Calculated properties

Task: estimate the r²SCAN+rVV10 result for an inhibitor layer of methanethiol (bound by MeSH → CH3S* + ½ H2) on bare TiN(100) (1.78 nm² cell, 0.6 molecules per nm²) (remark: its electronic state is in doubt).
Answer: mean S-Ti bond length to the surface 2.64 Å, mean Bader (QTAIM) charge of a molecule's largest adsorbed fragment -0.61 e and μ_cell(inhibited) − μ_cell(uninhibited), positive for the positive end outward -0.29 e Å